rev-vdW-DF2 gives the band of the Mo-O stretch of O bonded to Mo (the higher in wavenumber of 2 such; one mode per cell) at the reacting site after the step O-H* + MoOCl4 → O-MoOCl3* + HCl on hydroxylated ($\bar{1}$11)-oriented monoclinic HfO$_{2}$ surface with 2.3 × 10¹⁴ terminal and 2.3 × 10¹⁴ bridging OH per cm² (lateral cell size 1.3 nm²) (remark: such values missed their lab check in r2SCAN+rVV10; other bonds also changed, which the equation doesn't show; the product may have lower forms) a harmonic frequency ω of 982 cm⁻¹.
r2SCAN ΔSCF predicts that C on S's site next to P on S's site in 2H-MoS2 (P63/mmc) (2H polytype, at the measured lattice, charge -1, atom: Mo with 1 C at 2.01 Å, 4 S at 2.38 to 2.39 Å and 1 P at 2.43 Å, 2.0 Å from the defect) (remark: such values missed their lab check, which had only other elements) has a ΔBE(Mo 3d) vs. defect-free bulk of -0.83 eV, a Mo 3d BE shift due to initial-state effects, relative to the perfect lattice of -0.86 eV and a final-state contribution to the Mo 3d core-level shift relative to the perfect crystal of 0.03 eV.
r2SCAN with a full core hole gives an O atom (neighbours Ga at 1.81 Å (which has 4 O), Ga at 1.85 Å (4 O), Ga at 1.91 Å (4 O)) in indium gallium oxide (amorphous, 1 In per 2 Ga) (non-defective cell, melt-quench realization 7, spectrum broadened by 1 eV, photon energies calibrated using the experimental ZnO peak) (remark: such values missed their lab check; a learned potential made the glass) a rising-edge energy at 0.25 Mb in the O K-edge absorption spectrum of 533.04 eV, an intensity-weighted mean energy of the O K-edge absorption (528–548 eV) of 539.04 eV, a photon energy of the 1st of 3 absorption maxima at the oxygen K edge of 534.6 eV, a position of the 2nd of 3 oxygen K-edge absorption peaks of 537.9 eV and an energy of the 3rd of 3 peaks in the O K-edge XAS spectrum of 546.7 eV.
PBEsol gives the band of the rock of GeH3 bonded to Ge (2 modes per cell) at the reacting site after the step Ge2H6(g) → Ge2H5* + H* (at the two atoms of one dimer (bare Si and bare Si)) on otherwise H-covered Si(001)-2×1 (2.4 nm² cell) (remark: not checked against measurements; the product may have lower forms) an out-of-plane IR intensity per cell of 7.3 km/mol.
r2SCAN gives interstitial H near the interface of HfO2 on In-terminated InP(001) (4.3 Å into the amorphous HfO2 from interface 1, the upper cation-terminated (001) face of InP against HfO2, bonded to 1 O at charge +1, bonded to 3 Hf at charge -1, Fermi level at the VBM of InP, against H2 molecules) (remark: one site in one model; its depth differs with its charge; not checked against measurements) a formation energy (q = -1) of 2.11 eV.
HSE06 gives Al on C's site next to a vacancy of C in C (Fd-3m) (charge -1, spin 1, about D3d symmetry, nucleus: Al with 6 C at 2.02 Å, part of the defect, 2.02 Å from the atom with the most spin) (remark: the isotropic part lacks core polarization) an aluminum-27 A-tensor principal value closest to zero of -80.8 MHz, an aluminum-27 A-tensor principal value ranked second by magnitude of -85.7 MHz and a ²⁷Al principal hyperfine constant A$_{ii}$ (largest in magnitude) of -85.7 MHz.
optB88-vdW//rev-vdW-DF2 gives SiIOH on the Mo/Si-terminated (110) surface of tetragonal MoSi$_{2}$ (remark: the same calculation in rev-vdW-DF2 missed its lab check; some starts fell apart, so it may be short-lived) a reaction energy of formation from gaseous H$_{2}$O, SiH$_{4}$, HI and H$_{2}$ of -2.93 eV.
r2SCAN-D4/SMD//B3LYP-D4 predicts that the aqueous reaction H2O2 + HfF3(NH2) → NH3 + HfF3(OOH) (undissociated molecules at 1 mol/L in pure water, no explicit solvent) (remark: checked against only a few measurements) has a ΔG at 25 °C of -78.3 kJ/mol.
HSE06 on r2SCAN geometries predicts that an O atom (bonded to 2 In, 1 Ga and 1 Zn; 2.93 Å from the defect) at an O vacancy (charge +2; the missing O was bonded to 3 In; nearest metals In at 2.1 Å, In at 2.2 Å, In at 2.4 Å, Ga at 3.2 Å and In at 3.3 Å) in a-InGaZnO$_{4}$ (remark: such values missed their lab check; a learned potential made the glass) has a ¹⁷O quadrupolar coupling constant C_Q of 3.15 MHz.
r2SCAN+rVV10 gives a surface Al atom (bonded to 3 N, and to N of the adsorbate; level with the adsorbate-free surface's top heavy atom) beside reacted SiH3(NMe2) (split into C2H8NSi (on Al and N) and H (on Al)) on bare AlN (10$\bar{1}$0) substrate (adsorbed at a surface density of 1.08 × 10¹⁴ per cm²) (remark: other products may be lower) a smallest bond length d(Al–N) of 1.79 Å, a maximum bond distance r$_{max}$(Al–N) of 1.88 Å and a distance from surface Al to the bonded N atom of the adsorbate of 2.01 Å.
ωB97M-V//ωB97X-D3(BJ) gives the gas-phase protolysis Ti(N(CH3)2)3Cp + HI → Ti(N(CH3)2)2CpI + HN(CH3)2 (remark: this method missed its lab check on transition metals' reaction enthalpies) an enthalpy change of the reaction at 298 K of -102.0 kJ/mol, a ΔG$_{r}$ at 1 bar and 100 °C of -108.5 kJ/mol, a ΔG$_{r}$ at 1 bar and 200 °C of -110.3 kJ/mol, a ΔG$_{r}$ at 1 bar and 300 °C of -111.9 kJ/mol and a ΔG$_{r}$ at 1 bar and 400 °C of -113.5 kJ/mol.
ωB97M-V//ωB97X-D3(BJ) predicts that gaseous Pt(MeCp)HMe2 (name: hydridodimethyl(methylcyclopentadienyl)platinum) has a C 2p character of the vertically ionized orbital of 62 %, a Pt 5d character of the vertically ionized orbital of 24 %, a H 1s character of the vertically ionized orbital of 12 % and a r$_{rms}$ (ionized orbital, vertical ionization) of 2.0 Å.